NiCrTe3 [R-3]
functional: r²SCAN
magnetisation μ_0M: 0.40 T
electron spin polarisation at ε_F: 77 %

CoFe₄Cr [P4/mmm]
functional: r²SCAN
magnetisation μ_0M: 1.91 T
electron spin polarisation at ε_F: 6 %